Computed values

Task: estimate the rev-vdW-DF2 result for the band of the bend of OH bonded to Al (5 modes per cell) on hydroxylated α-Al2O3(1-102) surface with 4.1 terminal and 4.1 bridging OH groups per nm² (supercell cross-section 1.2 nm²) (remark: not checked against measurements).
Answer: IR intensity per cell from the dynamic dipole normal to the surface 82 km/mol